When NbTiZr₂HfN₅ (space group Imm2) is calculated with MACE-MPA-0 (machine-learned potential), the ΔE_f is -1.6 eV atom⁻¹.